Simulation summary

| Formula | Space group | Case | Theory | Remark | net magnetization [Bohr magnetons per atom] |
|---|---|---|---|---|---|
| VFePt₃Ni₃ | P4̄m2 | - | PBE | - | 0.70 |
| Bi₂FeAlO₆ | R3 | +1% isotropic strain within the (0001) plane | mBJ | not the ground state | 0.50 |
| Mn₂Pd₃Ag₃ | I4mm | -0.75% [001] uniaxial strain | PBE | - | 1.10 |
| CdCuGeSiO₆ | R3 | - | r2SCAN+rVV10 | - | 0.10 |
| CoPtCu | P3m1 | - | r2SCAN | not the ground state | 0.00 |
| MnFePd₃Ni₃ | Amm2 | - | PBEsol | - | 1.21 |
| rock-salt CrN | - | -1% [111] uniaxial strain | r2SCAN | not the ground state | 1.46 |
| TaNi₉Al₂ | P4/mmm | - | PBE | - | 0.03 |
| MnVPSb | P3m1 | under 2 GPa | AM05 | - | 0.44 |
| Ba2ZnOsO6 | Fm-3m | at 3 GPa | PBE | - | 0.20 |
| CoCuAl | F4̄3m | +0.5% isotropic strain within the (111) plane | PBE | - | 0.21 |
| MnAlF₅ | Cmcm | opposite spins on successive (001) layers | optB86b-vdW+U | - | 0.00 |